Calculated properties

When the (221) face of B2MnTa2 (P4/mbm, no. 127) is calculated with DFT-r2SCAN, the surface energy per unit area is 3.37 J/m^2.